Simulation summary

amorphous InGaZnO4 (cooled at 270 K/ps), O atom (bonded to 1 In, 1 Ga and 1 Zn; 3.32 Å from the defect) at an O vacancy holding one H (charge +1; as H on metal; the missing O was bonded to 2 In, 1 Ga and 1 Zn; nearest metals Ga at 1.8 Å, Zn at 2.2 Å, In at 2.6 Å, In at 2.8 Å and Ga at 3.3 Å) by r²SCAN (remark: not checked against measurements; a learned potential made the glass; without the cell's charged background, about 0.2 eV higher per unit of positive charge; with the core hole its sign may differ) -> O 1s XPS binding energy shift (initial-state approximation) referenced to the mean of all O sites in the defect-free film -0.01 eV, ΔE<sub>B</sub>(O 1s, initial state) with respect to the same site in the defect-free cell 0.05 eV